{"formula": "amorphous InGaZnO4 of low density (4.75 g/cm³)", "case": "O atom (neighbours Ga at 1.89 Å (which has 4 O), Ga at 1.91 Å (4 O), Zn at 1.95 Å (4 O); 2.12 Å from the defect) at an O vacancy (charge +2; the missing O was bonded to 2 In and 1 Ga; nearest metals Ga at 2.0 Å, In at 2.4 Å, Zn at 2.8 Å, Ga at 2.8 Å and In at 2.8 Å)", "xc": "HSE06 on r2SCAN geometries", "remark": "such values missed their lab check; a learned potential made the glass; includes a lasting rearrangement of the glass", "NQCC C_Q for ¹⁷O [MHz]": -5.79, "quadrupolar asymmetry parameter ηQ": 0.84}